DFT results

amorphous InGaZnO4, O atom (neighbours Zn at 1.91 Å (which has 4 O), Zn at 2.01 Å (5 O), In at 2.18 Å (5 O), In at 2.32 Å (6 O); 1.87 Å from the defect) at an O vacancy holding one H (charge +1; as H on metal; the missing O was bonded to 1 In, 1 Ga and 1 Zn; nearest metals In at 1.9 Å, Ga at 2.3 Å, Zn at 2.4 Å, In at 2.8 Å and In at 3.4 Å) / r2SCAN (remark: not checked against measurements; a learned potential made the glass; without the cell's charged background, about 0.2 eV higher per unit of positive charge; with the core hole its sign may differ) / initial-state O 1s binding-energy shift (relative to its element's mean in the defect-free film): 0.32 eV / initial-state O 1s binding-energy shift (relative to the same atom without the defect): 0.78 eV
amorphous multicomponent oxide with In, Ga and Zn cations in a mole ratio of 1:1:4, O atom (bonded to 1 In, 1 Ga and 2 Zn; 3.00 Å from the defect) at an O vacancy holding one H (charge +1; as H on metal; the missing O was bonded to 1 In and 3 Zn; nearest metals Zn at 1.7 Å, Zn at 1.9 Å, In at 2.2 Å, Zn at 2.5 Å and Ga at 3.6 Å) / r2SCAN (remark: not checked against measurements; a learned potential made the glass; without the cell's charged background, about 0.2 eV higher per unit of positive charge; with the core hole its sign may differ) / initial-state O 1s binding-energy shift (relative to its element's mean in the defect-free film): 0.23 eV / initial-state O 1s binding-energy shift (relative to the same atom without the defect): 0.29 eV
amorphous oxide of Ga and Zn in the atomic ratio 5:1, O atom (bonded to 3 Ga; 3.74 Å from the defect) at interstitial H (charge -1; as a hydroxyl; nearest metals Ga at 2.4 Å, Ga at 2.6 Å, Ga at 2.6 Å, Ga at 2.8 Å and Zn at 2.8 Å) / r2SCAN (remark: not checked against measurements; a learned potential made the glass; it may ionize in a larger cell; metals trap two of the electrons, and in HSE06 such forms are almost never as stable as charge +1; includes a lasting rearrangement of the glass; without the cell's charged background, about 0.2 eV higher per unit of positive charge; with the core hole its sign may differ) / initial-state O 1s binding-energy shift (relative to its element's mean in the defect-free film): 0.34 eV / initial-state O 1s binding-energy shift (relative to the same atom without the defect): 0.06 eV
amorphous In-Zn oxide (In:Zn = 1:5), O atom (bonded to 1 In and 2 Zn; 3.24 Å from the defect) at an O vacancy holding one H (charge -1; as H on metal; the missing O was bonded to 3 In; nearest metals In at 2.1 Å, In at 2.1 Å, In at 2.3 Å, In at 3.5 Å and Zn at 3.5 Å) / r2SCAN (remark: not checked against measurements; a learned potential made the glass; it may ionize in a larger cell; metals trap two of the electrons, and in HSE06 such forms are almost never as stable as charge +1; without the cell's charged background, about 0.2 eV higher per unit of positive charge; with the core hole its sign may differ) / initial-state O 1s binding-energy shift (relative to its element's mean in the defect-free film): -0.58 eV / initial-state O 1s binding-energy shift (relative to the same atom without the defect): -0.08 eV
amorphous multicomponent oxide with In, Ga and Zn cations in a mole ratio of 4:1:1, O atom (bonded to 3 In; to 3 In and 1 Ga without the defect; 2.81 Å from the defect) at an O vacancy (charge +2; the missing O was bonded to 2 In and 2 Ga; nearest metals Ga at 2.2 Å, In at 2.3 Å, In at 2.5 Å, Ga at 2.8 Å and Zn at 3.3 Å) / r2SCAN (remark: not checked against measurements; a learned potential made the glass; includes a lasting rearrangement of the glass; without the cell's charged background, about 0.2 eV higher per unit of positive charge; with the core hole its sign may differ) / initial-state O 1s binding-energy shift (relative to its element's mean in the defect-free film): -0.14 eV / initial-state O 1s binding-energy shift (relative to the same atom without the defect): -0.47 eV
amorphous multicomponent oxide with In, Ga and Zn cations in a mole ratio of 3:1:2, O atom (bonded to 1 In, 1 Ga and 1 Zn; 2.72 Å from the defect) at an O vacancy holding one H (charge -1; as H on metal; the missing O was bonded to 3 In and 1 Zn; nearest metals In at 1.7 Å, In at 2.1 Å, In at 2.5 Å, In at 2.7 Å and Zn at 3.7 Å) / r2SCAN (remark: not checked against measurements; a learned potential made the glass; it may ionize in a larger cell; metals trap two of the electrons, and in HSE06 such forms are almost never as stable as charge +1; without the cell's charged background, about 0.2 eV higher per unit of positive charge; with the core hole its sign may differ) / initial-state O 1s binding-energy shift (relative to its element's mean in the defect-free film): -0.31 eV / initial-state O 1s binding-energy shift (relative to the same atom without the defect): 0.09 eV
amorphous oxide of In and Zn in the atomic ratio 1:2, O atom (bonded to 1 In and 3 Zn; 2.77 Å from the defect) at an O vacancy holding two H (charge 0; as two H on metals; the missing O was bonded to 2 In and 2 Zn; nearest metals Zn at 1.9 Å, In at 2.1 Å, In at 2.2 Å, Zn at 3.0 Å and Zn at 3.3 Å) / r2SCAN (remark: not checked against measurements; a learned potential made the glass; with the core hole its sign may differ) / initial-state O 1s binding-energy shift (relative to its element's mean in the defect-free film): -0.13 eV / initial-state O 1s binding-energy shift (relative to the same atom without the defect): -0.22 eV
amorphous In-Ga-Zn oxide (In:Ga:Zn = 2:1:3), O atom (bonded to 1 In, 2 Ga and 1 Zn; to 2 In, 1 Ga and 1 Zn without the defect; 3.31 Å from the defect) at interstitial H (charge -1; as a hydroxyl; nearest metals Zn at 2.4 Å, Ga at 2.5 Å, In at 2.7 Å, In at 2.7 Å and In at 2.7 Å) / r2SCAN (remark: not checked against measurements; a learned potential made the glass; metals trap two of the electrons, and in HSE06 such forms are almost never as stable as charge +1; includes a lasting rearrangement of the glass; without the cell's charged background, about 0.2 eV higher per unit of positive charge; with the core hole its sign may differ) / initial-state O 1s binding-energy shift (relative to its element's mean in the defect-free film): -0.01 eV / initial-state O 1s binding-energy shift (relative to the same atom without the defect): 0.16 eV
amorphous oxide of In and Zn in the atomic ratio 1:3, O atom (bonded to 2 In and 2 Zn; 3.41 Å from the defect) at an O vacancy (charge +2; the missing O was bonded to 3 In and 1 Zn; nearest metals In at 2.0 Å, In at 2.2 Å, In at 2.6 Å, Zn at 2.8 Å and Zn at 2.9 Å) / r2SCAN (remark: not checked against measurements; a learned potential made the glass; includes a lasting rearrangement of the glass; without the cell's charged background, about 0.2 eV higher per unit of positive charge; with the core hole its sign may differ) / initial-state O 1s binding-energy shift (relative to its element's mean in the defect-free film): 0.54 eV / initial-state O 1s binding-energy shift (relative to the same atom without the defect): 0.09 eV
amorphous multicomponent oxide with In, Ga and Zn cations in a mole ratio of 4:2:3, O atom (bonded to 1 In and 3 Zn; 3.99 Å from the defect) at interstitial H (charge +1; as a hydroxyl; nearest metals Ga at 2.3 Å, Zn at 2.4 Å, Ga at 2.8 Å, In at 3.1 Å and Zn at 3.2 Å) / r2SCAN (remark: not checked against measurements; a learned potential made the glass; without the cell's charged background, about 0.2 eV higher per unit of positive charge; with the core hole its sign may differ) / initial-state O 1s binding-energy shift (relative to its element's mean in the defect-free film): -0.29 eV / initial-state O 1s binding-energy shift (relative to the same atom without the defect): -0.02 eV
amorphous oxide of In and Zn in the atomic ratio 1:1, O atom (bonded to 1 In and 2 Zn; 3.58 Å from the defect) at an O vacancy holding one H (charge -1; as H on metal; the missing O was bonded to 1 In and 3 Zn; nearest metals Zn at 1.8 Å, Zn at 2.1 Å, In at 2.2 Å, Zn at 2.4 Å and Zn at 3.3 Å) / r2SCAN (remark: not checked against measurements; a learned potential made the glass; it may ionize in a larger cell; metals trap two of the electrons, and in HSE06 such forms are almost never as stable as charge +1; without the cell's charged background, about 0.2 eV higher per unit of positive charge; with the core hole its sign may differ) / initial-state O 1s binding-energy shift (relative to its element's mean in the defect-free film): -0.47 eV / initial-state O 1s binding-energy shift (relative to the same atom without the defect): 0.05 eV
amorphous multicomponent oxide with In, Ga and Zn cations in a mole ratio of 3:1:1, O atom (bonded to 2 In and 2 Zn; 3.58 Å from the defect) at an O vacancy (charge +2; the missing O was bonded to 1 In and 3 Zn; nearest metals Zn at 2.2 Å, Zn at 2.6 Å, In at 2.7 Å, Zn at 2.7 Å and Zn at 3.3 Å) / r2SCAN (remark: not checked against measurements; a learned potential made the glass; without the cell's charged background, about 0.2 eV higher per unit of positive charge; with the core hole its sign may differ) / initial-state O 1s binding-energy shift (relative to its element's mean in the defect-free film): 0.09 eV / initial-state O 1s binding-energy shift (relative to the same atom without the defect): 0.06 eV